Compound	System	Theory	Remark	Result
Cu5 on F-terminated α-Al2O3(0001) (bridging F density 15.3 nm⁻²)	most stable configuration found, no reaction with the surface	r²SCAN+rVV10	this method missed its lab check	binding energy per atom relative to isolated adatoms (positive = bound) 1.83 eV; ΔE for detaching one adatom to infinite separation on the surface 2.39 eV; E_form per atom (vs. bulk metal) 2.16 eV; cluster binding energy per atom with respect to atoms in vacuum (> 0 if bound) 1.97 eV; fragmentation energy into adsorbed clusters of 3 and 2 atoms 2.69 eV
bare GaAs(110)	neutral Sb atom on As's site, surface supercell of 1.35 nm²	RPBE//r²SCAN+rVV10	r2SCAN+rVV10 missed its lab check	E(top layer) − E(layer 6) -0.41 eV; ΔE_seg(L6→L2), negative for favourable segregation -0.08 eV; segregation energy from the 6th to the 3rd atomic layer, negative if favorable -0.10 eV; segregation energy from the sixth to the fourth atomic layer, negative if favourable -0.01 eV
reaction Mo(PhEt)* → Mo* + PhEt* on Mo(110) precovered with 8.0 O per nm²	1.12 nm² cell, PhEt: ethylbenzene	harmonic transition-state theory on RPBE//rev-vdW-DF2	the layer rearranges into a higher form than its reference, and a lower one may exist; only an estimate, as no saddle converged	log10 of the reverse rate constant in s⁻¹ at 300 °C, per site at unit coverages 11.1
breakdown of Al(CH3)Br2 already adsorbed on Al/Sc-terminated Al3Sc(111) into AlBr2* and CH3*	-	harmonic transition-state theory on rev-vdW-DF2	this method missed its lab check on barriers	log10 of the forward rate coefficient in s⁻¹ at 200 °C 2.6; log10 of the forward rate coefficient in s⁻¹ at 300 °C 4.2; log10 of the forward rate coefficient in s⁻¹ at 400 °C 5.3; log10 of the reverse rate constant in s⁻¹ at 300 °C, per site at unit coverages 7.8; log10 of the reaction probability per incident gas molecule at 300 °C 0.0